Computed values

r²SCAN with HSE06 band edges predicts that an Ag_In center in cubic diindium trioxide (24d Wyckoff site with 6 oxygen neighbors, average site–O distance 2.19 Å) has a lower limit of the stable charge states of -1 e.
DFT (r2SCAN) predicts that a Ga atom (bonded to 4 O; 3.87 Å from the defect) at interstitial H (charge +1; as a hydroxyl; nearest metals Ga at 2.5 Å, In at 2.6 Å, In at 2.8 Å, Zn at 2.8 Å and Ga at 2.8 Å) in a-InGaZnO4 (remark: not checked against measurements; a learned potential made the glass; without the cell's charged background, about 0.2 eV higher per unit of positive charge; with the core hole its sign may differ) has an initial-state Ga 1s core-level shift (CLS) from the mean Ga binding energy in the defect-free film of -0.18 eV and a Ga 1s binding energy shift without final-state effects, relative to the same atom in the absence of the defect of 0.18 eV.
LAK on r²SCAN geometries predicts that an O vacancy (charge +1; the missing O was bonded to 1 In, 2 Ga and 1 Zn; nearest metals In at 2.1 Å, Ga at 2.4 Å, Zn at 2.6 Å, Ga at 2.8 Å and Zn at 3.2 Å) in amorphous oxide with a metal composition of In:Ga:Zn = 1:4:1 (remark: not checked against measurements; a learned potential made the glass; this form is never the stable one in HSE06) has an overall ESR hyperfine broadening from In, Ga and H nuclei (standard deviation σ) of 377.1 mT, an overall ESR hyperfine broadening from In, Ga and H nuclei (standard deviation σ, single dominant nucleus excluded) of 16.9 mT and a participation ratio (PR) of the spin density as a fraction of a roughly 170-atom cell of 0.037.
ωB97M-V/SMD//B3LYP-D4 predicts that the second transition state for Si–O bond cleavage in SiF3-OSi(OH)F2 (SiO2 cluster model) by HF in aqueous solution (3 further explicit waters, etchant at 1 mol/L, associative path; at this point: Si-O forms) has a Wiberg bond index of the Si–O bond to the leaving group of 0.60, a charge of the central Si in Knizia's intrinsic atomic orbital scheme of 2.04 e, a partial charge on the leaving oxygen from intrinsic atomic orbital analysis of -1.02 e and a Wiberg bond index (WBI) for the incipient Si–O bond of 0.07.